Computed values

## GaYZr<sub>2</sub>(001) surface (Cmcm, orthorhombic), d<sub>slab</sub> = 8.3 Å
PBEsol results
work function: 3.41 eV

## BaPd<sub>2</sub>Sb<sub>2</sub>(100) surface (P4/nmm, tetragonal), d<sub>slab</sub> = 4.7 Å
r²SCAN+SOC results
work function: 3.49 eV

## GeSi<sub>5</sub>W<sub>3</sub>(110) surface (I4mm, tetragonal), d<sub>slab</sub> = 6.8 Å
N12 results
work function: 4.10 eV

## GaSc<sub>3</sub>, (10-10) slab, with a thickness of about 11 Å
r2SCAN results
work function: 3.22 eV

## NbW4Mo (Amm2), (010) surface, 9.5 Å film
HSE06 results
work function: 4.26 eV

## uranium arsenide(110) surface (Pm-3m, cubic), d<sub>slab</sub> = 12.2 Å
r²SCAN+SOC results
work function: 3.71 eV

## ScZrNi2 (Fm-3m), (110) surface, 11.1 Å film
r²SCAN+rVV10 results
work function: 3.68 eV

## LiPbYb(11-20) surface (P-6m2, hexagonal), d<sub>slab</sub> = 9.7 Å
PBEsol results
work function: 3.51 eV

## MgY3N (R-3c), (10-10) surface, 5.9 Å film
PBEsol results
work function: 2.97 eV

## CaGe<sub>6</sub>Mn<sub>4</sub>(001) surface (I-42m, tetragonal), d<sub>slab</sub> = 4.4 Å
r2SCAN results
remark: doubtful
work function: 4.20 eV

## Ca3N2 (C2/m), (001) surface, 15.1 Å film
PBEsol+D3(BJ) results
work function: 1.89 eV

## NbPd(110) surface (P4/mmm, tetragonal), d<sub>slab</sub> = 9.8 Å
r²SCAN+rVV10 results
work function: 4.24 eV

## Ge<sub>2</sub>NiYZn(100) surface (I-4m2, tetragonal), d<sub>slab</sub> = 8.0 Å
PBEsol results
work function: 4.06 eV

## AlIn<sub>2</sub>N<sub>3</sub>(11-20) surface (P-3m1, trigonal), d<sub>slab</sub> = 4.7 Å
r2SCAN results
work function: 4.56 eV

## In<sub>2</sub>SbTi<sub>5</sub>(100) surface (I4/mmm, tetragonal), d<sub>slab</sub> = 4.1 Å
WC results
work function: 3.74 eV

## L21 AlPd<sub>2</sub>Ti(110) surface, d<sub>slab</sub> = 19.7 Å
PBEsol results
work function: 4.36 eV

## Co<sub>4</sub>Ga<sub>5</sub>Mn(110) surface (P4/mmm, tetragonal), d<sub>slab</sub> = 4.0 Å
PBEsol results
work function: 4.68 eV

## CuNiSn<sub>6</sub>(11-20) surface (R-3, rhombohedral), d<sub>slab</sub> = 9.3 Å
HSE06 results
work function: 4.33 eV

## cobalt diselenide(001) surface (Fd-3m, cubic), d<sub>slab</sub> = 7.2 Å
HSE06 results
work function: 5.49 eV

## GeIrTi(11-20) surface (P-6m2, hexagonal), d<sub>slab</sub> = 4.2 Å
optB88-vdW results
work function: 4.40 eV

## Ga<sub>4</sub>ScTa<sub>2</sub>, (101) slab, ~13 Å thick, indexed on the ordered crystal's axes
rMS-RPBEl results
work function: 4.39 eV

## Ga<sub>3</sub>LaRh(100) surface (I4mm, tetragonal), d<sub>slab</sub> = 8.6 Å
PBEsol results
work function: 3.97 eV

## C<sub>2</sub>GaZnZr<sub>4</sub>(11-20) surface (P-6m2, hexagonal), d<sub>slab</sub> = 6.6 Å
r²SCAN+SOC results
work function: 2.95 eV

## Y4Ag2ZnAl (R-3m), (10-10) surface, 4.4 Å film
HISS results
work function: 3.21 eV

## LaNNiSi(100) surface (P4/nmm, tetragonal), d<sub>slab</sub> = 3.8 Å
PBEsol results
work function: 3.07 eV

## Ga<sub>6</sub>Ir<sub>4</sub>Y, (001) slab, thickness ≈ 9 Å, indices referred to the ordered cell, Al substituted for the outermost Ga
LDA results
work function: 4.63 eV

## GaRhSr<sub>2</sub>(11-20) surface (R3m, rhombohedral), d<sub>slab</sub> = 10.7 Å
PBEsol results
work function: 2.95 eV

## CuGa<sub>3</sub>Ti<sub>3</sub>(001) surface (C2/m, monoclinic), d<sub>slab</sub> = 13.4 Å
PBEsol results
work function: 4.26 eV

## C<sub>4</sub>Si<sub>2</sub>TiW(11-20) surface (P3m1, trigonal), d<sub>slab</sub> = 7.9 Å
PBEsol results
work function: 4.33 eV

## BiCdSb(11-20) surface (P3m1, trigonal), d<sub>slab</sub> = 6.4 Å
PBEsol results
work function: 4.03 eV

## AuPt<sub>2</sub>Zn<sub>6</sub>(001) surface (C2/m, monoclinic), d<sub>slab</sub> = 15.7 Å
BEEF-vdW results
work function: 4.14 eV

## HfMo<sub>2</sub>Nb<sub>6</sub>, (001) slab, ~9 Å thick, indexed on the ordered crystal's axes
PBEsol results
work function: 3.68 eV